Simulation summary

At the r2SCAN meta-GGA level, UNa5O6 (C2/m, no. 12) shows a root mean square displacement (RMSD) of O along the crystallographic a axis at 298 K of 0.096 Å, a square root of the b-axis mean-square displacement of O at 298 K of 0.095 Å and a root mean square atomic displacement (O, ∥ c, 298 K) of 0.094 Å. At the r2SCAN meta-GGA level, ZrHfMg2N4 (P2/m, no. 10) shows a root mean square displacement (RMSD) of Mg along the crystallographic a axis at 298 K of 0.068 Å, a square root of the b-axis mean-square displacement of Mg at 298 K of 0.077 Å, a root mean square atomic displacement (Mg, ∥ c, 298 K) of 0.077 Å, a root mean square displacement (RMSD) of Hf along the crystallographic a axis at 298 K of 0.060 Å, a square root of the b-axis mean-square displacement of Hf at 298 K of 0.051 Å and a root mean square atomic displacement (Hf, ∥ c, 298 K) of 0.051 Å. According to r2SCAN+U, TiCaF5 (C2/c, no. 15) has a root mean square displacement (RMSD) of Ca along the crystallographic a axis at 298 K of 0.084 Å, a square root of the b-axis mean-square displacement of Ca at 298 K of 0.088 Å, a root mean square atomic displacement (Ca, ∥ c, 298 K) of 0.094 Å, a root mean square displacement (RMSD) of Ti along the crystallographic a axis at 298 K of 0.079 Å, a square root of the b-axis mean-square displacement of Ti at 298 K of 0.081 Å and a root mean square atomic displacement (Ti, ∥ c, 298 K) of 0.077 Å. At the r2SCAN+rVV10 level, Ba3SiS5 (Pnma, no. 62) shows a root mean square displacement (RMSD) of Ba along the crystallographic a axis at 298 K of 0.107 Å, a square root of the b-axis mean-square displacement of Ba at 298 K of 0.098 Å, a root mean square atomic displacement (Ba, ∥ c, 298 K) of 0.112 Å, a root mean square displacement (RMSD) of Si along the crystallographic a axis at 298 K of 0.091 Å, a square root of the b-axis mean-square displacement of Si at 298 K of 0.084 Å and a root mean square atomic displacement (Si, ∥ c, 298 K) of 0.089 Å. According to r2SCAN+rVV10, (NH4)2S2O8 (P21/c) has a root mean square displacement (RMSD) of S along the crystallographic a axis at 298 K of 0.126 Å, a square root of the b-axis mean-square displacement of S at 298 K of 0.129 Å, a root mean square atomic displacement (S, ∥ c, 298 K) of 0.116 Å, a root mean square displacement (RMSD) of O along the crystallographic a axis at 298 K of 0.154 Å, a square root of the b-axis mean-square displacement of O at 298 K of 0.162 Å and a root mean square atomic displacement (O, ∥ c, 298 K) of 0.151 Å. According to r2SCAN+rVV10, AcTlI (R-3m, no. 166) has a root mean square atomic displacement (Tl, ∥ c, 298 K) of 0.124 Å, a root mean square atomic displacement (Tl, ⊥ c, 298 K) of 0.108 Å, a root mean square atomic displacement (Ac, ∥ c, 298 K) of 0.121 Å, a root mean square atomic displacement (Ac, ⊥ c, 298 K) of 0.106 Å, a root mean square atomic displacement (I, ∥ c, 298 K) of 0.127 Å and a root mean square atomic displacement (I, ⊥ c, 298 K) of 0.140 Å. According to r2SCAN meta-GGA, Ti3P-type Nb3Si (P42/n) has a root mean square atomic displacement (Nb, ∥ c, 298 K) of 0.063 Å, a root mean square atomic displacement (Nb, ⊥ c, 298 K) of 0.065 Å, a root mean square atomic displacement (Si, ∥ c, 298 K) of 0.065 Å and a root mean square atomic displacement (Si, ⊥ c, 298 K) of 0.068 Å. At the r2SCAN meta-GGA level, Ca2(Se2O5)(SeO3) (P-1) shows a root mean square displacement (RMSD) of Ca along the crystallographic a axis at 298 K of 0.093 Å, a square root of the b-axis mean-square displacement of Ca at 298 K of 0.105 Å, a root mean square atomic displacement (Ca, ∥ c, 298 K) of 0.092 Å, a root mean square displacement (RMSD) of Se along the crystallographic a axis at 298 K of 0.101 Å, a square root of the b-axis mean-square displacement of Se at 298 K of 0.094 Å and a root mean square atomic displacement (Se, ∥ c, 298 K) of 0.112 Å.